Computed values

Sr4CaYCu4Co2O14 [C2/m] by r2SCAN+U → DOS at EF 0.23 per eV per atom
C7H5MnNO5 [P2_1/c] by r2SCAN+rVV10 → average volume per atom 9.7 Å3/atom
SrCu4Ge2 [Cmmm] by DFT-r2SCAN → average partial charge on strontium by Bader partitioning 1.38 e, average partial charge on copper by Bader partitioning -0.09 e, average partial charge on germanium by Bader partitioning -0.51 e
Ti8Ta [I4/mmm] by DFT-r2SCAN → DOS at EF with SOC 1.45 per eV per atom, atomization energy per atom with SOC 4.87 eV per atom
LaAlH6 [R-3m] by DFT-r2SCAN → conduction-band effective mass 0.43 m0
Ag2PtI6 [P-31m] by r2SCAN+rVV10 → calculated minimum direct band gap with spin-orbit coupling 0.71 eV
PrAs2 [P2_1/c] by DFT-r2SCAN → single-crystal elastic constant C11 120 GPa, single-crystal elastic constant C12 42.7 GPa, single-crystal elastic constant C13 44.7 GPa, single-crystal elastic constant C22 118 GPa, single-crystal elastic constant C23 43.0 GPa, single-crystal elastic constant C33 130 GPa
La4CSe2S [P2/m] by r2SCAN+rVV10 → Se 4p-band center vs. EF (occupied states) -3.84 eV, sulfur 3p occupation number per atom 4.5, S 3p-band center vs. EF (occupied states) -4.52 eV
GaCr5S8 [Cm] by r2SCAN shifted to the HSE06 gap → index of refraction at 12° to the a-axis for a wavelength of 589 nm 3.34, refractive index n for 589 nm light polarised at 27° to the c axis 3.51, nb(589 nm) 3.64
Mn2IrS6 [P-1] by r2SCAN+rVV10 → calculated band gap Eg 0.22 eV
Ni9RuAl2 [P4/mmm] by DFT-r2SCAN → net magnetic moment μ 0.49 μ_B/atom
SrIrCu [Imma] by DFT-r2SCAN → magnitude of e²qQ/h at the Cu site 36.5 MHz, max. NQR freq. (Cu) 18.3 MHz
Hf2PtCu3 [P4mm] by DFT-r2SCAN → avg. Bader vol. (Hf) 13.4 Å³, avg. Bader vol. (Pt) 21.2 Å³, avg. Bader vol. (Cu) 15.1 Å³
Ca8Rh2Au [Cm] by DFT-r2SCAN → rhodium 4d occupation number per atom 9.1, Rh 4d-band center vs. EF (occupied states) -1.81 eV, gold 5d occupation number per atom 9.9, Au 5d-band center vs. EF (occupied states) -4.74 eV
YRh2Ga3 [P6/mmm] by DFT-r2SCAN → color coordinate L* 71, redness (a*) -3, colour coordinate b* 4, C* value in CIELAB color space 5
Cu2Au2Sn [P4/mbm] by DFT-r2SCAN → average partial charge on copper by Bader partitioning 0.22 e, average partial charge on gold by Bader partitioning -0.49 e, average partial charge on tin by Bader partitioning 0.54 e
MgCrF5 [Immm] by r2SCAN+U shifted to the HSE06 gap → refractive index na at 589 nm 1.47, nb(589 nm) 1.48, n (E ∥ c, λ = 589 nm) 1.46
Ba3U2O7 [C2] by r2SCAN+U → effective density of states in the valence band at 300 K 9.5e+19 per cm³, splitting between the top valence band and the next same-spin band 0.01 eV
K5NpO5 [C2] by DFT-r2SCAN → Np–O nearest-neighbor distance 2.09 Å, K–O nearest-neighbor distance 2.56 Å
KCu2H3Se2O10 [C2/m] by r2SCAN+U → avg. Bader vol. (K) 18.2 Å³, avg. Bader vol. (Cu) 9.2 Å³, avg. Bader vol. (H) 1.7 Å³, avg. Bader vol. (Se) 8.1 Å³, avg. Bader vol. (O) 14.7 Å³
BaCu4P10 [R3m] by DFT-r2SCAN → conduction-band effective mass 0.22 m0
Mg14NbCu [P-6m2] by DFT-r2SCAN → single-crystal elastic constant C11 73.9 GPa, single-crystal elastic constant C12 35.5 GPa, single-crystal elastic constant C13 18.1 GPa, single-crystal elastic constant C33 107 GPa, single-crystal elastic constant C44 26.1 GPa
MgCo8 [I4/mmm] by DFT-r2SCAN → Co 3d partial density of states at the Fermi level per eV per Co atom 0.57
Ca3Pd4Si4 [I-43m] by DFT-r2SCAN → Re(ε) at 633 nm -2.9, imaginary relative permittivity (2nk) at 633 nm 17
Rh3CuIn4 [I4/mmm] by DFT-r2SCAN → absorption cross section per unit volume of a small sphere in water from 400 to 700 nm 20 μm²/μm³, absorption cross section per unit volume of a small sphere in water from 700 to 1350 nm 7.3 μm²/μm³
Y4RhSn8 [Pmm2] by DFT-r2SCAN → K0 68 GPa
V2Ni9Cu [P4/mmm] by DFT-r2SCAN → avg. Bader vol. (V) 8.9 Å³, avg. Bader vol. (Ni) 11.2 Å³, avg. Bader vol. (Cu) 10.7 Å³
Ti4C2AsS [P-6m2] by DFT-r2SCAN → resistivity–mean free path product along the worst axis 25.1 ×10⁻¹⁶ Ω m²
HfO2 [C2/m] by r2SCAN+SOC → spin-orbit-induced spin splitting in the valence band 0.00 meV, spin-splitting parameter α of the valence band 0.00 eV Å, spin-orbit-induced spin splitting in the conduction band 0.00 meV, conduction-band spin-splitting coefficient α 0.00 eV Å
Sr3PdBi3 [C2/m] by r2SCAN+rVV10 → Sr 4d partial density of states at the Fermi level per eV per Sr atom 0.28, Pd 4d partial density of states at the Fermi level per eV per Pd atom 0.30, Bi 6s partial density of states at the Fermi level per eV per Bi atom 0.029, Bi 6p partial density of states at the Fermi level per eV per Bi atom 0.52
La3Au8Ga3 [C2/m] by DFT-r2SCAN → La 5d partial density of states at the Fermi level per eV per La atom 0.76, La 4f partial density of states at the Fermi level per eV per La atom 0.098, Au 5d partial density of states at the Fermi level per eV per Au atom 0.092, Ga 4s partial density of states at the Fermi level per eV per Ga atom 0.059, Ga 4p partial density of states at the Fermi level per eV per Ga atom 0.59
LiWF6 [P-1] by r2SCAN+U → conduction-band effective mass 20.00 m0